First-principles data

monoclinic ordered Hf0.75Ti0.25Se2 (P2/m, No. 10); HSE06+D3; average spacing between adjacent layers 6.291 Å
Al2S2Se (C2/m); HSE06+D3; average spacing between adjacent layers 5.004 Å
CdGeBr4 (C2/m); r²SCAN+rVV10; average spacing between adjacent layers 6.307 Å
Ta2Te3 (C2/m); r²SCAN+D3(BJ); average spacing between adjacent layers 7.287 Å
monoclinic S4 Sn1 Zr1 (Cm, No. 8); HSE06+D3; average spacing between adjacent layers 6.086 Å
Mo2SeS3 (Pm); HSE06+D3; average spacing between adjacent layers 6.315 Å
monoclinic Pt1 S4 V1 (C2/m, No. 12); r²SCAN+D3(BJ); average spacing between adjacent layers 5.368 Å
monoclinic S1 Se1 Si1 (P21/c, No. 14); HSE06+D3; average spacing between adjacent layers 6.482 Å
monoclinic Au1 Br4 Tl1 (C2/m, No. 12); r²SCAN+rVV10; average spacing between adjacent layers 6.428 Å
monoclinic Mo1 Nb1 S3 Se1 (Cm, No. 8); rVV10; average spacing between adjacent layers 6.200 Å
monoclinic S2 Se4 Sn2 V1 (Cm, No. 8); rVV10; average spacing between adjacent layers 5.872 Å
monoclinic Pt2 Se10 Sn1 V2 (Cm, No. 8); r²SCAN+D3(BJ); average spacing between adjacent layers 5.650 Å